Within r²SCAN, MgZn₃Te₄ (P4̄3m) ((110) in-plane biaxial strain of +3%, no out-of-plane cell relaxation) is found to have a low-frequency dielectric constant of 10.6.
Within r²SCAN, Rb2CaCl2I2 (I4/mmm) (+2% biaxial strain in the (001) plane, other dimensions held) is found to have a low-frequency dielectric constant of 8.0.
Ba₂ScAgO₄ (P4/mmm) was studied in GGA-PBEsol, where its low-frequency dielectric constant equals 20.6.
Ba2HfZrN4 (I-4) was studied in r²SCAN, where its low-frequency dielectric constant equals 16.2.